{"formula": "Cu2ZnSnSe3S", "sg": "P1, no. 1", "case": "(1-10) slab, ZnSe termination above CuSe, from the bulk band edges", "xc": "HSE06", "valence band maximum below the vacuum level [eV]": 6.14}
{"formula": "CdPtGeO5", "sg": "C2/c, no. 15", "case": "In_{Cd} defect", "xc": "r²SCAN with HSE06 band edges", "remark": "further charges may be stable", "number of unpaired electrons (q = +1)": 0.00, "number of unpaired electrons (q = 0)": 1}